DFT results

ωB97M-V/SMD//B3LYP-D4 gives the first transition state in the aqueous cleavage of the Si-C bond of Si(OSiH3)(OH)2-CH3 (a cluster model of a low-k organosilicate) by HF (3 further explicit waters, etchant at 1 mol/L, associative path; at this point: Si-F forms and 4 H transfers) a Wiberg bond order between the central Si and the leaving C of 0.80, a charge of the central Si in Knizia's intrinsic atomic orbital scheme of 1.82 e, an IAO partial charge of the leaving carbon atom of -0.93 e and a Wiberg bond index of the forming Si–F bond of 0.15.